According to DFT (PBEsol), YTi3TaN5 (space group Pmmn) has a magnetic moment per atom of 0.00 μB per atom.

At the r2SCAN meta-GGA level, Hf2GeO6 (space group I41/a) shows a V/N of 10.7 A^3/atom.